Mo$_3$Te$_5$ [R$\bar{3}$m, no. 166] was studied in r2SCAN+rVV10, where its computed band gap equals 0.00 eV.